Formula	Case	Method	Remark	Result
hydroxylated α-quartz SiO2(0001) surface with a geminal silanol density of 9.7 OH/nm²	etch step (*O)2SiF2 + HF(g) + H2O(g) → (*O)SiF3 + *OH + H2O(g) (HF breaking the Si-O back bond, with H2O as the proton's relay), surface area of 1.44 nm² per cell	r2SCAN+rVV10	-	ZPE correction to the co-adsorption energy of the two molecules in the pre-reaction state 0.18 eV; ΔE_ZPE for the reaction, from isolated reactants to isolated products 0.10 eV
H-terminated Si(100)-(2×1) (one H per dimer atom)	etch step (*Si)2(*SiH)SiF + HF(g) + H2O(g) → (*Si)2SiF2 + *SiH2 + H2O(g) (HF breaking the Si-Si dimer bond, with H2O as the proton's relay; doped with P; P in place of a subsurface Si, two bonds from the site), simulation cell of 1.18 nm²	r2SCAN+rVV10	a state is metallic, and so sensitive to the k-mesh	change in zero-point energy on co-adsorption of the two molecules before they react 0.17 eV